According to HSE06, Rb2TeCl4I2 (space group I4/m) has a calculated band gap of 2.7 eV. At the rMS-RPBEl level, Nb_Ta^{×} (site 1 of 2) in Ta2NbWSi8 (space group #10) (24-atom host supercell) shows a density of states within about 0.4 eV of the Fermi energy of 0.263 states/eV per atom. According to r2SCAN, Cu_i^{×} in Ag3Cu (space group #129) (32-atom host supercell) has a density of states within about 0.4 eV of the Fermi energy of 0.266 states/eV per atom. At the PBEsol level, the (110) surface plane of Zr2PdGa (space group #123) (film 10.7 angstroms in thickness) shows a density of states within about 0.2 eV of the Fermi energy of 0.826 states/eV per atom.